Formula	Symmetry	Case	Theory	Remark	Result
MgCuAgTiS4	I-4, no. 82	-	AM05	-	heat of formation -0.80 eV/atom
Hf2AgZn2	P4/mbm	-	r2SCAN	-	heat of formation -0.17 eV/atom
Ca2PbBr6	C2/m, no. 12	-	SevenNet-l3i5+D3(BJ) (machine-learned potential)	-	G_VRH 7.14 GPa; Young's modulus E in the Hill approximation 18.84 GPa; VRH Poisson's ratio 0.319
SrAg2SeTe	P3m1	neutral Sr vacancy, 30-atom cell, from the pure elements	HSE06	doubtful: it includes the strain energy of another functional's geometry	formation energy E_f 5.47 eV